Computed values

PBE predicts that nickel(II) sulfate (NiSO4) in Cmcm, no. 63 has a formation energy per atom of -1.09 eV per atom. As measured, it has a formation enthalpy of -873.6 kJ/mol (298 K).
HSE06 gives ScCdKTe3 in R3m, no. 160 a formation energy per atom of -1.14 eV per atom.
r2SCAN+rVV10 gives PaCs3S4 in Pnma, no. 62 a formation energy per atom of -1.56 eV per atom.
PBE predicts that NbFe3B2 in P6/mmm has a formation energy per atom of -0.34 eV per atom.